First-principles data

At the HSEsol level, Mg3ZnCl8 [P1, #1] (remark: doubtful: it includes the strain energy of another functional's geometry) shows an energy of mixing from ZnCl2 and MgCl2 in the Pna21 structure of 0.379 meV/atom.